DFT results

molybdenite (MoS₂) (P6₃/mmc, #194), Ir-on-Mo substitution (IrMo); DD-RSH-CAM; minimum Ir–S interatomic distance in charge state +1 2.32 Å; distance of the Ir atom from the lattice site, charge +1 0.28 Å; minimum Ir–S interatomic distance in charge state 0 2.33 Å; distance of the Ir atom from the lattice site, charge 0 0.27 Å; minimum Ir–S interatomic distance in charge state -1 2.28 Å; distance of the Ir atom from the lattice site, charge -1 0.57 Å